Calculated properties

compound, symmetry, system, method, remark, result
zinc-blende ZnTe, -, "Pd_i, each chemical potential set to the energy per atom of the pure element", rev-vdW-DF2 with HSE06 band edges, a lower state may be missing; not checked against measurements, midgap formation energy 0.89 eV; most stable charge state with the Fermi level at midgap 0.00 e
amorphous In-Zn oxide (In:Zn = 1:5), -, "O atom (bonded to 1 In and 3 Zn; 3.41 Å from the defect) at interstitial H (charge +1; as a hydroxyl; nearest metals Zn at 2.4 Å, Zn at 2.6 Å, Zn at 2.6 Å, Zn at 2.8 Å and Zn at 2.9 Å)", LAK on r²SCAN geometries, such values missed their lab check; a learned potential made the glass; includes a lasting rearrangement of the glass, ¹⁷O quadrupole coupling constant (C_Q) 1.72 MHz
hexagonal GaN, -, "Mn_Ga-Ge_Ga complex, charge +1, spin 2, about C1 symmetry, nucleus: Ga with 4 N at 1.94 to 1.95 Å, 3.16 Å from the atom with the most spin", HSE06, -, e²qQ/h for ⁶⁹Ga 2.96 MHz; ηQ 0.81; ∫(ρ↑ − ρ↓) dV over the atom's Voronoi cell 0.011 electrons; s contribution to the site's PAW-sphere spin magnetisation 0.003 electrons; PAW-sphere p spin population of the atom 0.005 electrons; atomic d spin population ρd (PAW sphere) 0.002 electrons
bare h-La2O3(0001), -, "surface O atom (bonded to 2 La, and to C of the adsorbate; 1.2 Å above the adsorbate-free surface's top heavy atom) beside reacted hexafluorobutadiene (split into 3 × F (on La) and C4F3 (on La and O)), adsorbed at a surface density of 0.83 × 10¹⁴ per cm²", r²SCAN ΔSCF on r²SCAN+rVV10 geometries, "its lab check passed, but had no case like this; the substrate's O line converged slowly; other products may be lower", initial-state term of ΔEB(O 1s) relative to the substrate line 2.31 eV
amorphous 1:4:1 indium-gallium-zinc oxide, -, "Zn atom (bonded to 4 O; 2.41 Å from the defect) at interstitial H (charge +1; as a hydroxyl; nearest metals Ga at 2.2 Å, Zn at 2.4 Å, Ga at 2.7 Å, In at 2.8 Å and In at 2.9 Å)", r²SCAN, "not checked against measurements; a learned potential made the glass; without the cell's charged background, about 0.2 eV higher per unit of positive charge; with the core hole its sign may differ", initial-state chemical shift of the Zn 1s binding energy from its mean in the defect-free film -0.06 eV; initial-state zinc 1s core-electron binding energy minus that of the same atom without the defect 0.26 eV
theta-Al2O3, C2/m, "Mg_Al, charge 0, spin 1/2, on the Al site with 6 O at a mean 1.93 Å, about C1 symmetry, nucleus: O with 2 Al at 1.72 to 1.73 Å and 1 Mg at 1.96 Å, 2.85 Å from the atom with the most spin", HSE06, "HSE06, which gave the structure, may spread the hole too far", "a_iso(¹⁷O) -5.39 MHz; axial component of the ¹⁷O hyperfine tensor, (A∥ − A_iso)/2 -6.06 MHz; quadrupolar coupling constant χ of oxygen-17 3.00 MHz; ηQ 0.31; ∫(ρ↑ − ρ↓) dV over the atom's Voronoi cell 0.033 electrons; s contribution to the site's PAW-sphere spin magnetisation 0.001 electrons"
"TiN(111), with a full layer of O in the places of the next N", -, "band of the symmetric Ti-O stretch of O bonded to three Ti (the lower in wavenumber of 2 such; 11 modes per cell), computational cell 0.9 nm² in area", rev-vdW-DF2, not checked against measurements; an idealized termination, IR intensity per cell from the dynamic dipole normal to the surface 0.0 km/mol
amorphous In-Ga-Zn oxide (In:Ga:Zn = 1:1:2), -, "Ga atom (bonded to 4 O; 3.75 Å from the defect) at an O vacancy with one H 3.1 Å away (charge -1; as H on metal; the missing O was bonded to 2 Ga and 1 Zn; the metals nearest to the vacant site are In at 1.8 Å, Zn at 2.1 Å, Ga at 2.7 Å, In at 3.0 Å and Ga at 3.1 Å)", HSE06 on r²SCAN geometries, "such values missed their lab check; a learned potential made the glass; it may ionize in a larger cell; metals trap two of the electrons, and in HSE06 such forms are almost never as stable as charge +1; the sign means little, as η is near 1", ⁷¹Ga quadrupolar coupling constant C_Q 17.2 MHz
"initially bare amorphous InGaZnO4, then modified (added HCl: 3.4 per nm²)", -, "recoil ejection of Cl from the surface, kick along the outward normal to the Cl atom, which has 1 Cl-In bond to the surface and lies 0.01 Å below the highest atom, 1.16 nm² cell at 0 K, one trajectory after a recoil of 4.921 eV", r²SCAN molecular dynamics, the fragment may still share charge with the slab where its flight was stopped; a learned potential made the glass, displacement of Cl along the outward surface normal after 10.3 fs 0.52 Å; displacement of Cl along the outward surface normal after 20.8 fs 1.00 Å; displacement of Cl along the outward surface normal after 34.3 fs 1.55 Å; displacement of Cl along the outward surface normal after 47.8 fs 2.02 Å; displacement of Cl along the outward surface normal after 64.3 fs 2.53 Å; displacement of Cl along the outward surface normal after 82.3 fs 3.02 Å
"adsorbed Ta monomer on compressively strained W(110) (3%, biaxial)", -, -, r²SCAN+rVV10, -, "closest W separation at the energetically most favourable adsorption site 2.53 Å; perpendicular height over the clean surface's highest atom, in the most favorable site 1.98 Å; Bader charge q in the most favorable site 0.34 e; size of the adatom's Hirshfeld spin moment at its lowest-energy binding site 0.00 μB"
bare (10-10) face of AlN, -, "surface Al atom (bonded to 3 N, and to N of the adsorbate; level with the adsorbate-free surface's top heavy atom) beside intact adsorbed Hf(NMe2)4, adsorbed at a surface density of 0.59 × 10¹⁴ per cm²", r²SCAN ΔSCF on r²SCAN+rVV10 geometries, "its lab check passed, but had no case like this; partly dissociated, with a bond stretched by over 18%; its calibration, in a metal, may not carry over", BE(Al 2p3/2) relative to E_vac of the surface prior to adsorption (single-line experimental calibration) 78.10 eV
"C_S + C_S (top–bottom nearest neighbors) in MoS2 (2H, free-standing monolayer)", -, -, dielectric-dependent range-separated hybrid r²SCAN, such values missed their lab check, (0/+) thermodynamic transition level above the valence band edge 0.24 eV; (0/+) thermodynamic transition level below the conduction band edge 2.52 eV; CTL (+1/0) w.r.t. vacuum -6.42 eV; (−/0) thermodynamic transition level above the valence band edge 1.35 eV; (−/0) thermodynamic transition level below the conduction band edge 1.40 eV; CTL (0/-1) w.r.t. vacuum -5.30 eV
"indium zinc oxide (amorphous, 1 In per 2 Zn)", -, "O atom (bonded to 3 In and 1 Zn; 2.95 Å from the defect) at interstitial H (charge -1; as a hydroxyl; nearest metals Zn at 2.3 Å, Zn at 2.5 Å, In at 2.6 Å, In at 2.6 Å and In at 2.8 Å)", r²SCAN, "such values missed their lab check; a learned potential made the glass; it may ionize in a larger cell; metals trap two of the electrons, and in HSE06 such forms are almost never as stable as charge +1; includes a lasting rearrangement of the glass", ¹⁷O quadrupole coupling constant (C_Q) 1.56 MHz; asymmetry parameter η of the electric field gradient tensor 0.70
Ni(CH2CHCH2)(CH2CCH2)–H bond-breaking step Ni(CH2CHCH2)2* → Ni(CH2CHCH2)(CH2CCH2)* + H* on Ni-terminated δ-Ni2Si(100) (b < a < c) with 5.7 Cl nm⁻² preadsorbed, -, slab area 1.05 × 10⁻¹⁴ cm² per cell, optB88-vdW//rev-vdW-DF2, "the same calculation in rev-vdW-DF2 missed its lab check on clean surfaces' barriers; the layer rearranges into a higher form than its reference, and a lower one may exist; DFT didn't follow the whole path; it binds differently on the clean surface", "transition-state destabilisation relative to the clean surface, both energies referenced to the gas (positive = less stable) 1.31 eV"
MgO, Fm-3m, "Li on Mg's site next to Li on Mg's site, charge -1, spin 1/2, about C2v symmetry, nucleus: Mg with 6 O at 2.06 to 2.14 Å, 4.78 Å from the atom with the most spin, mean of 2 alike", HSE06, "HSE06, which gave the structure, may spread the hole too far; the isotropic part lacks core polarization", isotropic HFCC of magnesium-25 0.40 MHz; anisotropic ²⁵Mg hyperfine coupling constant b (A∥ = a + 2b) -0.10 MHz
CCHC on O/Ir(211) at an O precoverage of 5.5 atoms/nm², -, slab area 1.09 × 10⁻¹⁴ cm² per cell, rev-vdW-DF2, this method missed its lab check on clean surfaces, formation energy referenced to gas-phase CH4 and H2 3.89 eV; coverage-induced change in adsorption energy from the clean surface (positive if weaker) 0.67 eV
β-Si3N4(0001) with NH2 and NH coverages of 6.0 and 6.0 nm⁻², -, "etch step (*N)2HfF2 + HF(g) + H2O(g) → (*N)HfF3 + *NH + H2O(g) (HF breaking the Hf-N back bond, with H2O as the proton's relay; once the site has reacted with 1 HF; Hf in place of the reacting Si atom; the site also has a dative bond to *NH; the site also has a dative bond to *NH2), simulation box with 1.50 nm² in-plane area", RPBE//r²SCAN+rVV10, not checked against measurements; other bonds change too, ΔEr for the most favorable site identified (isolated reactants → isolated products) -1.31 eV
scission of surface-bound CHCCHCO into surface-bound CHCCH and CO on Rh(100), -, -, optB88-vdW//rev-vdW-DF2, not checked against measurements, reaction energy for separately adsorbed reactants and products -0.62 eV
alpha-quartz GeO2, -, "P_Ge-N_O complex, charge 0, C1 symmetry, local vibrational mode: the 6th highest of 7, in a phonon gap", r²SCAN, -, fraction of the mode's kinetic energy on an O atom 1.58 Å from the defect's P (largest fraction among 3 such atoms) 0.23; KE(O)/KE(mode) for O at 1.58 Å from defect P (2nd highest ratio of 3 such atoms) 0.19; proportion of the vibrational mode's kinetic energy localised on the nitrogen of the defect 0.15; proportion of the vibrational mode's kinetic energy localised on the phosphorus of the defect 0.12; KE(O)/KE(mode) for O at 1.58 Å from defect P (3rd highest ratio of 3 such atoms) 0.12
gas-phase protolysis Al(CH3CH(CH3)O)(CH3)2 + CH3CH2OH → Al(CH3CH(CH3)O)(CH3CH2O)(CH3) + CH4, -, -, CCSD(T)//ωB97X-D3(BJ), -, reaction enthalpy ΔHr (298 K) -142.5 kJ mol⁻¹
α-cristobalite SiO2(101) with a single-silanol density of 4.9 nm⁻², -, "band of the O-H stretch of weakly hydrogen-bonded OH bonded to Si (the lower in wavenumber of 2 such; 2 modes per cell) at the reacting site before the step Mo(CO)6 → Mo(CO)5* + CO, computational cell 1.6 nm² in area", r²SCAN+rVV10, -, ⟨d⟩ of the stretching bonds 0.968 Å; Cartesian interatomic force constant along the bond 47.1 eV/Å²; d(H···O) 2.30 Å
gallium interstitial close to the amorphous HfO2/amorphous In3GaZn2O8 interface, -, "7.0 Å into the amorphous In3GaZn2O8 from interface 2, bonded to 4 O at charge +3", HSE06, one site in one model; shallow levels aren't counted, stable charge state q for any EF in the a-In3GaZn2O8 gap 3 e
c-Si, -, "Pt_Si-Bi_Si complex, net spin moment: 0 μB for charge +1, 1 μB for charge 0", DD-r²SCAN, the spin is unsure; such values missed their lab check, "ΔE_rel at q = +1, initial geometry q = 0 0.21 eV; ΔE_rel at q = 0, initial geometry q = +1 0.18 eV"
zinc-blende GaP, F-43m, "Cd on Ga's site next to O on P's site, charge -1, spin 1/2, about C3v symmetry, nucleus: O with 3 Ga at 2.05 Å and 1 Cd at 2.43 Å, part of the defect, 2.05 Å from the atom with the most spin", DD-PBE0 on HSE06 geometries, this charge is never the stable one; probably depends on the cell's size, "a_iso(¹⁷O) -386 MHz; axial component of the ¹⁷O hyperfine tensor, (A∥ − A_iso)/2 -1.11 MHz; quadrupolar coupling constant χ of oxygen-17 3.74 MHz; ∫(ρ↑ − ρ↓) dV over the atom's Voronoi cell 0.085 electrons"